When Ga_As near the interface of pseudomorphic In0.5Ga0.5As on InP(001) (1.0 Å into the In0.5Ga0.5As from interface 1, at a site bonded to 1 Ga + 3 In) is calculated with DFT-HSE06 (remark: one site in one model; one charge is only metastable; not converged with the cell's size; this method missed its lab check), the vertical CTL from q = +1 to q = 0 with respect to the In0.5Ga0.5As VBM is 0.14 eV, the Franck-Condon relaxation energy in charge state 0 after the vertical transition from +1 is 0.23 eV and the ΔQ (+1/0) is 4.1 amu^½ Å.
We ran DFT-HSE06 on a Ga vacancy near the interface of Al2O3 on In0.5Ga0.5As(110) (5.0 Å into the In0.5Ga0.5As from interface 1, the upper (110) face of In0.5Ga0.5As against Al2O3, at a site bonded to 4 As) (remark: one site in one model; one charge is only metastable; the defect moves or rebonds away from this site; not converged with the cell's size; this method missed its lab check; includes rebonding) and found that its vertical CTL from q = 0 to q = +1 with respect to the In0.5Ga0.5As VBM is 0.39 eV, its Franck-Condon relaxation energy in charge state +1 after the vertical transition from 0 is 0.31 eV and its ΔQ (+1/0) is 9.2 amu^½ Å.
When an As vacancy near the interface of pseudomorphic In0.5Al0.5As on In0.5Ga0.5As(001) (0.7 Å into the In0.5Ga0.5As from interface 1, at a site bonded to 1 Al + 1 Ga + 2 In) is calculated with DFT-HSE06 (remark: one site in one model; one charge is only metastable; this method missed its lab check; includes rebonding), the vertical CTL from q = +2 to q = +1 with respect to the In0.5Ga0.5As VBM is 0.13 eV, the Franck-Condon relaxation energy in charge state +1 after the vertical transition from +2 is 0.72 eV and the ΔQ (+2/+1) is 8.3 amu^½ Å.